DFT results

Crystal, Space group, Theory, Result
Tl2YBiSe4, P2/m, r²SCAN+rVV10, electron m* at 3° relative to [101] 0.15 mₑ; m_e* along b 0.20 mₑ; electron m* at 9° relative to [10−1] 0.80 mₑ
CsRbMnBr4, P21/m, r²SCAN+U+rVV10, m_e* along b 0.41 mₑ; electron m* at 15° relative to [101] 0.45 mₑ; electron m* at 9° relative to [10−1] 0.52 mₑ
RbCrSe2, R-3m, r²SCAN+rVV10, electron mass m* in the basal (ab) plane 0.40 mₑ; electron effective mass along c 0.79 mₑ
TaTeBr9, P21/m, r²SCAN+rVV10, electron m* at 10° relative to [101] 1.1 mₑ; electron m* at 13° relative to [10−1] 2.5 mₑ; m_e* along b 5.5 mₑ
TlPb3Br7, C2/m, r²SCAN+rVV10, electron effective mass at 19° from the normal to the bc plane 0.35 mₑ; m_e* along b 0.52 mₑ; electron mass 19° off the c-axis 2.0 mₑ
NaSrNb2O6F, I-4m2, r2SCAN, electron mass m* in the basal (ab) plane 0.38 mₑ
RbPaSnS4, Imma, r²SCAN+rVV10, electron effective mass along the a axis 2.5 mₑ; m_e* along b 6.0 mₑ; electron effective mass along c 14 mₑ
germanium antimonide, C2/m, r²SCAN+rVV10, electron mass 3° off the c-axis 0.21 mₑ; electron effective mass at 3° from the normal to the bc plane 0.30 mₑ; m_e* along b 0.54 mₑ
Li2V3O6, P1, r²SCAN+U, electron m* at 5° relative to [111] 17 mₑ; electron mass 17° off the a-axis 42 mₑ
C16H48Si8, P-1, r²SCAN+rVV10, electron mass 2° off the c-axis 4.8 mₑ; electron effective mass at 15° from the normal to the bc plane 36 mₑ
C10H13ClN4O, Cc, r²SCAN+rVV10, electron effective mass at 7° from the normal to the bc plane 7.9 mₑ; m_e* along b 13 mₑ; electron mass 7° off the c-axis 16 mₑ
Cs2ZnZrS4, Fddd, r²SCAN+rVV10, electron effective mass along the a axis 0.99 mₑ; electron effective mass along c 2.1 mₑ; m_e* along b 4.8 mₑ
Na3Sc3TiS8, R-3m, r2SCAN, electron mass m* in the basal (ab) plane 1.3 mₑ; electron effective mass along c 5.0 mₑ
C12H12N2O2S2, P21/c, r²SCAN+rVV10, m_e* along b 6.5 mₑ; electron m* at 7° relative to [101] 19 mₑ; electron m* at 9° relative to [10−1] 33 mₑ
C24H32N2NiO10, P-1, r²SCAN+rVV10, electron m* at 4° relative to [1−11] 3.1 mₑ; electron m* at 6° relative to [1−1−1] 5.3 mₑ; electron m* at 24° relative to [110] 49 mₑ
Ag2RhV2S6, P-1, r2SCAN, electron m* at 6° relative to [1−10] 3.1 mₑ; electron m* at 11° relative to [11−1] 3.5 mₑ; electron m* at 9° relative to [101] 6.3 mₑ
Ag3WO3F3, R3, r2SCAN, electron mass m* in the basal (ab) plane 0.53 mₑ; electron effective mass along c 1.2 mₑ
LiCdSbF6, P312, r2SCAN, electron mass m* in the basal (ab) plane 0.79 mₑ; electron effective mass along c 0.76 mₑ
K3Nd2TmSe6, C2/m, r²SCAN+rVV10, m_e* along b 0.48 mₑ; electron effective mass along the a axis 0.48 mₑ; effective mass of electrons along the ab-plane normal 0.73 mₑ
calcium sulphate, I41/amd, r2SCAN, electron mass m* in the basal (ab) plane 0.55 mₑ; electron effective mass along c 0.64 mₑ
RbLuGeSe3, P21/m, r²SCAN+rVV10, m_e* along b 0.15 mₑ; electron mass 4° off the a-axis 1.7 mₑ; effective mass of electrons at an angle of 4° to the normal of the ab plane 14 mₑ
AcCo4O8, C2/m, r²SCAN+U, electron effective mass along the a axis 4.2 mₑ; m_e* along b 9.2 mₑ
CsRb2VO4, Pmn21, r2SCAN, electron effective mass along the a axis 0.67 mₑ; m_e* along b 0.76 mₑ; electron effective mass along c 0.83 mₑ
Hf(H2PO4)(PO4)·2H2O, P21, r²SCAN+rVV10, electron effective mass along the a axis 1.8 mₑ; m_e* along b 5.1 mₑ
iron(III) oxyfluoride, Pmn21, r²SCAN+U, electron effective mass along the a axis 9.1 mₑ; electron effective mass along c 14 mₑ; m_e* along b 44 mₑ
CuAuGa2Se4, I-4, r2SCAN, electron mass m* in the basal (ab) plane 0.052 mₑ; electron effective mass along c 0.041 mₑ
TlFeO3, Pnma, r²SCAN+U, electron effective mass along c 0.27 mₑ; electron effective mass along the a axis 0.28 mₑ; m_e* along b 0.29 mₑ
FeSe3O9, Cc, r²SCAN+U, electron effective mass along c 3.4 mₑ; m_e* along b 4.2 mₑ; effective mass of electrons normal to the (100) plane 19 mₑ
BaCeMoN4, P21/m, r2SCAN, m_e* along b 14 mₑ; electron mass 17° off the a-axis 20 mₑ
RbTlB2Br8, R-3, r²SCAN+rVV10, electron mass m* in the basal (ab) plane 1.3 mₑ; electron effective mass along c 3.2 mₑ
GaGeV8S16, P-4m2, r2SCAN, electron mass m* in the basal (ab) plane 3.0 mₑ; electron effective mass along c 28 mₑ
Ba2P3, P21/c, r²SCAN+rVV10, m_e* along b 1.3 mₑ; electron mass 3° off the a-axis 1.6 mₑ; effective mass of electrons at an angle of 3° to the normal of the ab plane 3.0 mₑ